crystal, symmetry, case, method, result
Ba3S2F2, R-3m, -, HSE06 with spin-orbit coupling, band gap with spin-orbit coupling in HSE06 3.78 eV; spin splitting at the valence edge in HSE06 0.000 meV; Rashba coefficient of the valence edge in HSE06 0.00 eV Å; spin splitting at the conduction edge in HSE06 0.000 meV; Rashba coefficient of the conduction edge in HSE06 0.00 eV Å; valley splitting of the valence edge in HSE06 0.000 meV
Ba2Zn2ClF7, #11, -, r2SCAN meta-GGA, magnetic moment 0.00 μB/atom
MOF-74(Cd) with 3 out of 6 Cd atoms replaced by Ni and F on the aromatic rings, -, -, PBE-D4, binding of PH3 90.6 kJ/mol; density 1.46 g/cm³; largest sphere that fits 11.3 Å; largest sphere that passes 10 Å
ZrGa2Al, I4/mmm, -, r2SCAN meta-GGA, formation energy -0.50 eV/atom
UPt3Ge, P4mm, -, r2SCAN meta-GGA, volume 18.9 Å³/atom
ZrTa6B14, P6/m, -, r2SCAN meta-GGA, formation energy -0.74 eV/atom
NaCaPtSn (1 1 1), #216, -, r2SCAN meta-GGA, surface energy 0.46 J/m2
ThNi2H2 (10-11), #191, spin-unpolarized, r²SCAN+rVV10, surface energy 1.56 J/m2
La2CeO4S, #166, "ion: O, by: vacancy, directions: 1", "r²SCAN+U (on a learned potential's structures, which DFT didn't relax again where its forces were small, with any size correction from that potential's own relaxations)", migration barrier for O by vacancies 0.28 eV
Cs2NaTlF6, #225, -, r2SCAN meta-GGA, "hole mass in the heaviest direction 17.31 mₑ; holes' distance to the next band at their edge 0.00 eV; electrons' least distance to the next band, among the states near their edge 4.55 eV; holes' least distance to the next band, among the states near their edge 0.00 eV"
LiAgF6 (01-12), #148, -, r²SCAN+rVV10, semilocal ionisation energy 10.42 eV; semilocal electron affinity 8.64 eV
Si supercell with 1 N and 2 Si inserted (structure 457599), -, -, PBEsol, energy from the start 1.00 eV